Computed values

crystal, space group, functional, remark, net magnetic moment μ [Bohr magnetons per atom]
FePd8 intermetallic, #139, r2SCAN meta-GGA, -, 0.7
zinc indium vanadium oxide (Zn7In16VO32), #215, r2SCANh, the magnetic order is undecided, 0.0
rubidium thulium double tungstate, #15, HSE06 hybrid DFT, 4f moments left out, 0.0
ScCu5, F-43m, r2SCAN meta-GGA, -, 0.0